Calculated properties

A Ga atom (with a share of the trapped electrons; neighbours O at 1.88, 1.92 and 1.95 Å; nearest metal Zn at 2.44 Å; 4.25 Å from the defect) at an O vacancy holding one H (charge -1; as H on metal; the missing O was bonded to 2 In and 1 Zn; nearest metals In at 2.0 Å, In at 2.1 Å, Zn at 2.7 Å, Zn at 3.5 Å and In at 3.6 Å) in low-density amorphous structure of InGaZnO<sub>4</sub> at 5.53 grams per cubic centimetre was studied in HSE06 ΔSCF on r²SCAN geometries (remark: not checked against measurements; a learned potential made the glass; it may ionize in a larger cell; metals trap two of the electrons, and in HSE06 such forms are almost never as stable as charge +1; without the cell's charged background, about 0.2 eV higher per unit of positive charge), where its XPS chemical shift ΔE<sub>b</sub> of the Ga 2p level relative to its mean in the defect-free film equals -1.08 eV.
The etch step (*O)2SiF2 + HCl(g) → (*O)SiClF2 + *OH (HCl breaking the Si-O back bond) on a-SiO<sub>2</sub> with 4.1 F atoms/nm² (Si site with initial bond lengths Si-F 1.56, 1.58 Å and Si-O 1.60, 1.61 Å, breaking the 1.61 Å bond, 1.45 nm² cell) was studied in HSE06-D3(BJ)//r²SCAN+rVV10 with a CCSD(T) cluster correction (remark: r2SCAN+rVV10 missed its lab check on barriers; one patch of a glass that a learned potential made; one site of one small amorphous model; the surface is metastable, as it has a lower form), where its energy barrier from the adsorbed reactants to the transition state equals 1.75 eV, its saddle-point energy relative to the separated-reactant asymptote equals 1.45 eV, its energy barrier for the reverse reaction equals 1.15 eV and its E<sub>a</sub>,overall (largest value of later-state energy minus earlier-state energy) equals 1.75 eV.
Within harmonic transition-state theory on optB88-vdW//rev-vdW-DF2, the step in which adsorbed CH<sub>3</sub>C(C)CHC(C)CH and adsorbed O react to give adsorbed CH<sub>3</sub>C(C)CHC(C)C and adsorbed OH on Ru(0001) (remark: the same calculation in rev-vdW-DF2 missed its lab check on barriers) is found to have a 200 °C forward rate constant per site at unit coverages, log10(k/s⁻¹) of -4.7, a 300 °C forward rate constant per site at unit coverages, log10(k/s⁻¹) of -1.5, a 400 °C forward rate constant per site at unit coverages, log10(k/s⁻¹) of 0.7 and a common logarithm of the rate constant of the back reaction in s⁻¹ per site, at 300 °C and unit coverages of 4.6.
a free-standing HfO<sub>2</sub> slab (parent phase: polar orthorhombic Pca21, orientation: (101), cation layers: 8) (bulk P along [001], H<sub>2</sub>O surface density of 1 per 36 Å² on each of the two faces) was studied in LDA on r²SCAN+rVV10 geometries (remark: not checked against measurements; includes the effect of the field from its faces' net charge; it may have no barrier to the lower form; only metastable), where its surface excess energy per unit area relative to the parent crystal and gaseous H<sub>2</sub>O at 0 K, averaged over both sides equals 1.049 J/m² and its energy measured from the monoclinic (P21/c) bulk and a reservoir of free H<sub>2</sub>O at 0 K equals 346.5 meV per cation.
Within r²SCAN, Ta on Si's site in diamond cubic Si (space group Fd-3m) (neutral, 1 unpaired electron) (remark: rough, as its electronic state depends on the k-points; sensitive to a small gap between the defect's levels) is found to have a Ta self-force constant along the softest principal axis of 14.2 eV/Å², an on-site force constant of Ta along the intermediate principal axis of 14.5 eV/Å² and a largest eigenvalue of the on-site force-constant matrix of Ta of 14.8 eV/Å².